Calculated properties

crystal, space group, system, theory, remark, result
Zr2TaRh, No. 123, "substitutional hafnium impurity at the tantalum site, 1 in 8", GGA-PBEsol, -, electronic density of states near the Fermi level (within about 0.4 eV) 0.901 states/eV per atom
W3VS6Se2, No. 44, -, r²SCAN, -, electronic density of states near the Fermi level (within about 0.4 eV) 0.295 states/eV per atom
Co2Pt3Ni4, No. 12, -, r2SCAN+rVV10, -, electronic density of states near the Fermi level (within about 0.4 eV) 0.876 states/eV per atom; spin polarization near EF -67.79 %; maximum spin magnetic moment on a single atom 2.123 μB
YZn2Al2, No. 139, "substitutional indium impurity at the aluminum site, 1 in 10", r²SCAN, -, electronic density of states near the Fermi level (within about 0.4 eV) 0.256 states/eV per atom
HfZrBiSb, No. 164, -, LDA+SOC, -, electronic density of states near the Fermi level (within about 0.4 eV) 0.374 states/eV per atom
Pt7Sn, No. 225, "substitutional palladium impurity at the platinum site (next to 12 Pt), 1 in 28", HSE12, -, electronic density of states near the Fermi level (within about 0.4 eV) 0.689 states/eV per atom
Cs2TaCl4I2, No. 139, -, optB88-vdW, "doubtful: a missing or small moment may come from starting with too little spin, or none", electronic density of states near the Fermi level (within about 0.4 eV) 0.780 states/eV per atom
Cs2VCl4Br2, I4/mmm, "Sr substituting for Cs, 1 in 8", r2SCAN+D3(BJ), -, electronic density of states near the Fermi level (within about 0.4 eV) 0.223 states/eV per atom; spin polarization near EF 99.81 %; total magnetization of the cell 5 μB; maximum spin magnetic moment on a single atom 1.425 μB
copper, No. 225, "substitutional rhodium dopant, 1 in 27", r²SCAN, doubtful, electronic density of states near the Fermi level (within about 0.4 eV) 0.279 states/eV per atom
LaCuO3, No. 167, "substitutional molybdenum impurity at the copper site, 1 in 8", GGA-PBEsol, -, electronic density of states near the Fermi level (within about 0.4 eV) 0.267 states/eV per atom
La2Fe3, No. 164, "substitutional manganese impurity at the iron site (6-fold site), 1 in 18", GGA-PBEsol, -, electronic density of states near the Fermi level (within about 0.4 eV) 1.266 states/eV per atom; spin polarization near EF 2.35 %; total magnetization of the cell 22.14 μB; maximum spin magnetic moment on a single atom 1.647 μB
CuAl7, No. 123, "substitutional lithium impurity at the copper site, 1 in 4", r2SCAN+rVV10, doubtful, electronic density of states near the Fermi level (within about 0.4 eV) 0.325 states/eV per atom
NbAsSe5, -, nanosheet, r2SCAN+rVV10, -, electronic density of states near the Fermi level (within about 0.4 eV) 0.331 states/eV per atom
Zr2Ti2CuAg, No. 99, -, MS-B86bl, -, "electronic density of states near the Fermi level (within about 0.4 eV) 0.883 states/eV per atom; E_mix (ref. ZrTiAg and ZrTiCu, both P4/nmm) 7.652 meV atom⁻¹"
Ni3GeSe4, I-42m, "neutral Se-on-Ge antisite, 32-atom cell", r²SCAN, -, electronic density of states near the Fermi level (within about 0.4 eV) 0.750 states/eV per atom
TiMo2Si2C5, No. 160, "neutral vacancy on the titanium sublattice, 40-atom cell", GAM, -, electronic density of states near the Fermi level (within about 0.4 eV) 0.380 states/eV per atom